DFT results

Q: What does r2SCAN, with independent particles give for NiAsS in P213?
A: The extinction coefficient k of the film at 248 nm is 1.91 and the n (film, λ = 248 nm) is 1.95.